Simulation summary

| formula | symmetry | method | result |
|---|---|---|---|
| SrAuNiZn | R3m | PBEsol | elastic constant C13 20.51 GPa; elastic constant C33 80.41 GPa; elastic constant C44 10.25 GPa; Drude plasma energy (mean over directions) 4.520 eV; Drude plasma energy (in the basal plane) 5.204 eV; Drude plasma energy (along c) 2.671 eV |
| LaPdGaAl | R3m | PBEsol | elastic constant C13 50.52 GPa; elastic constant C33 110.3 GPa; elastic constant C44 44.05 GPa; Drude plasma energy (mean over directions) 4.064 eV; Drude plasma energy (in the basal plane) 4.658 eV; Drude plasma energy (along c) 2.480 eV |
| Ca3S2Te | P-3m1 | PBEsol+D3(BJ) | elastic constant C13 39.87 GPa; elastic constant C33 94.79 GPa; elastic constant C44 50.36 GPa; Poisson's ratio (Hill average) 0.228; longitudinal speed of sound in a polycrystal 5.531 km/s; transverse speed of sound in a polycrystal 3.281 km/s |
| PbH$_2$CdO$_2$Cl$_2$ | P3m1 | PBEsol | elastic constant C13 34.63 GPa; elastic constant C33 46.55 GPa; elastic constant C44 12.94 GPa; Poisson's ratio (Hill average) 0.378; longitudinal speed of sound in a polycrystal 3.299 km/s; transverse speed of sound in a polycrystal 1.463 km/s |
| YTeCl | P4/nmm | PBEsol | elastic constant C13 41.51 GPa; elastic constant C33 135.2 GPa; elastic constant C44 33.26 GPa; Poisson's ratio (Hill average) 0.283; longitudinal speed of sound in a polycrystal 4.518 km/s; transverse speed of sound in a polycrystal 2.484 km/s |
| Cs3RbSe2 | P-4m2 | optPBE-vdW | elastic constant C13 8.91 GPa; elastic constant C33 22.39 GPa; elastic constant C44 3.88 GPa; Poisson's ratio (Hill average) 0.337; longitudinal speed of sound in a polycrystal 2.345 km/s; transverse speed of sound in a polycrystal 1.162 km/s |
| Rb$_2$AuF | R$\bar{3}$m | PBEsol | elastic constant C13 14.90 GPa; elastic constant C33 34.62 GPa; elastic constant C44 13.42 GPa; Poisson's ratio (Hill average) 0.313; longitudinal speed of sound in a polycrystal 2.262 km/s; transverse speed of sound in a polycrystal 1.179 km/s |
| B$_3$PAsSb | P3m1 | PBEsol | elastic constant C13 42.93 GPa; elastic constant C33 327.4 GPa; elastic constant C44 103.0 GPa; Poisson's ratio (Hill average) 0.166; Vickers hardness (empirical estimate) 17.25 GPa; longitudinal speed of sound in a polycrystal 7.534 km/s |
| potassium azide | R$\bar{3}$m | PBEsol | elastic constant C13 16.78 GPa; elastic constant C33 52.16 GPa; elastic constant C44 2.37 GPa; Poisson's ratio (Hill average) 0.390; longitudinal speed of sound in a polycrystal 3.805 km/s; transverse speed of sound in a polycrystal 1.615 km/s |
| KSbS$_2$ | P$\bar{3}$m1 | LDA | elastic constant C13 28.81 GPa; elastic constant C33 81.88 GPa; elastic constant C44 26.45 GPa; Poisson's ratio (Hill average) 0.276; longitudinal speed of sound in a polycrystal 4.658 km/s; transverse speed of sound in a polycrystal 2.592 km/s |
| MgCd3Ge2O8 | R-3m | PBEsol | elastic constant C13 120.0 GPa; elastic constant C33 262.6 GPa; elastic constant C44 54.43 GPa; Poisson's ratio (Hill average) 0.340; longitudinal speed of sound in a polycrystal 6.051 km/s; transverse speed of sound in a polycrystal 2.978 km/s |
| BaIn2P2 | R-3m | r²SCAN | elastic constant C13 29.90 GPa; elastic constant C33 105.3 GPa; elastic constant C44 34.35 GPa; Poisson's ratio (Hill average) 0.234; longitudinal speed of sound in a polycrystal 4.418 km/s; transverse speed of sound in a polycrystal 2.602 km/s |
| YSc$_2$In$_2$N$_5$ | I4/mmm | PBEsol | elastic constant C13 112.7 GPa; elastic constant C33 321.5 GPa; elastic constant C44 123.0 GPa; Poisson's ratio (Hill average) 0.232; longitudinal speed of sound in a polycrystal 7.325 km/s; transverse speed of sound in a polycrystal 4.325 km/s |
| Be$_4$HgS$_5$ | R3m | PBEsol | elastic constant C13 46.79 GPa; elastic constant C33 202.1 GPa; elastic constant C44 42.00 GPa; Poisson's ratio (Hill average) 0.265; longitudinal speed of sound in a polycrystal 6.017 km/s; transverse speed of sound in a polycrystal 3.403 km/s |
| SbGaSO$_6$ | P312 | PBEsol | elastic constant C13 97.39 GPa; elastic constant C33 220.8 GPa; elastic constant C44 64.60 GPa; Poisson's ratio (Hill average) 0.355; longitudinal speed of sound in a polycrystal 6.624 km/s; transverse speed of sound in a polycrystal 3.136 km/s |
| RbTlPb$_2$Cl$_6$ | R3 | PBEsol | elastic constant C13 18.83 GPa; elastic constant C33 20.20 GPa; elastic constant C44 8.41 GPa; Poisson's ratio (Hill average) 0.381; longitudinal speed of sound in a polycrystal 2.530 km/s; transverse speed of sound in a polycrystal 1.108 km/s |
| Zr8Fe3Ge | P422 | PBEsol | elastic constant C13 89.17 GPa; elastic constant C33 135.3 GPa; elastic constant C44 18.46 GPa; largest spin moment on one atom 1.163 μB; Poisson's ratio (Hill average) 0.395; longitudinal speed of sound in a polycrystal 4.485 km/s |
| ZrAuAl | P-6m2 | HSE06 | elastic constant C13 91.49 GPa; elastic constant C33 169.2 GPa; elastic constant C44 78.37 GPa; Poisson's ratio (Hill average) 0.270; longitudinal speed of sound in a polycrystal 4.970 km/s; transverse speed of sound in a polycrystal 2.789 km/s |
| LaZnPO | R$\bar{3}$m | PBEsol | elastic constant C13 55.26 GPa; elastic constant C33 176.3 GPa; elastic constant C44 45.75 GPa; Poisson's ratio (Hill average) 0.277; longitudinal speed of sound in a polycrystal 5.436 km/s; transverse speed of sound in a polycrystal 3.021 km/s |
| BaCaLi$_2$P$_2$ | P$\bar{3}$m1 | PBEsol | elastic constant C13 29.67 GPa; elastic constant C33 70.56 GPa; elastic constant C44 38.05 GPa; Poisson's ratio (Hill average) 0.205; longitudinal speed of sound in a polycrystal 5.377 km/s; transverse speed of sound in a polycrystal 3.274 km/s |
| YCu$_2$Sn | Fm$\bar{3}$m | HSE06 | elastic constant C13 69.61 GPa; elastic constant C33 133.0 GPa; elastic constant C44 45.99 GPa; Poisson's ratio (Hill average) 0.309; longitudinal speed of sound in a polycrystal 4.326 km/s; transverse speed of sound in a polycrystal 2.273 km/s |
| AlGa$_3$O$_4$F$_4$ | P3m1 | rVV10 | elastic constant C13 77.63 GPa; elastic constant C33 215.2 GPa; elastic constant C44 47.08 GPa; Poisson's ratio (Hill average) 0.338 |
| Sc2SSe2 | R-3m | rVV10 | elastic constant C13 15.08 GPa; elastic constant C33 52.73 GPa; elastic constant C44 11.46 GPa; Poisson's ratio (Hill average) 0.263 |
| Lu2SiSe | R-3m | PBEsol | elastic constant C13 52.05 GPa; elastic constant C33 128.6 GPa; elastic constant C44 69.20 GPa; Drude plasma energy (mean over directions) 2.879 eV; Drude plasma energy (in the basal plane) 3.088 eV; Drude plasma energy (along c) 2.407 eV |
| AgSn2Sb | R3m | PBEsol | elastic constant C13 56.42 GPa; elastic constant C33 76.26 GPa; elastic constant C44 20.00 GPa; Drude plasma energy (mean over directions) 7.011 eV; Drude plasma energy (in the basal plane) 5.802 eV; Drude plasma energy (along c) 8.953 eV |
| HfRh$_2$Cu | P4/mmm | HSE06 | elastic constant C13 167.4 GPa; elastic constant C33 294.4 GPa; elastic constant C44 111.2 GPa; Poisson's ratio (Hill average) 0.303; longitudinal speed of sound in a polycrystal 5.062 km/s; transverse speed of sound in a polycrystal 2.692 km/s |
| NaRhSSe | R3m | PBEsol | elastic constant C13 37.61 GPa; elastic constant C33 81.80 GPa; elastic constant C44 11.87 GPa; Poisson's ratio (Hill average) 0.336; longitudinal speed of sound in a polycrystal 4.282 km/s; transverse speed of sound in a polycrystal 2.128 km/s |
| Mg2ScSn | P4/mmm | HISS | elastic constant C13 27.12 GPa; elastic constant C33 113.3 GPa; elastic constant C44 54.15 GPa; Poisson's ratio (Hill average) 0.188; longitudinal speed of sound in a polycrystal 5.578 km/s; transverse speed of sound in a polycrystal 3.457 km/s |
| BeZn3O4 | P-4m2 | PBEsol | elastic constant C13 142.4 GPa; elastic constant C33 227.5 GPa; elastic constant C44 72.25 GPa; Poisson's ratio (Hill average) 0.346; longitudinal speed of sound in a polycrystal 6.535 km/s; transverse speed of sound in a polycrystal 3.168 km/s |
| MoCu$_2$ | I4/mmm | BEEF-vdW | elastic constant C13 139.9 GPa; elastic constant C33 185.6 GPa; elastic constant C44 104.2 GPa; Poisson's ratio (Hill average) 0.338; longitudinal speed of sound in a polycrystal 5.149 km/s; transverse speed of sound in a polycrystal 2.550 km/s |
| Pb$_8$SSe$_3$Te$_4$ | R$\bar{3}$m | PBEsol | elastic constant C13 38.83 GPa; elastic constant C33 70.20 GPa; elastic constant C44 46.48 GPa; Poisson's ratio (Hill average) 0.260; longitudinal speed of sound in a polycrystal 3.250 km/s; transverse speed of sound in a polycrystal 1.852 km/s |
| Li$_6$OTe$_2$ | P$\bar{3}$m1 | PBEsol+D4 | elastic constant C13 21.17 GPa; elastic constant C33 55.26 GPa; elastic constant C44 27.97 GPa; Poisson's ratio (Hill average) 0.236; longitudinal speed of sound in a polycrystal 4.341 km/s; transverse speed of sound in a polycrystal 2.551 km/s |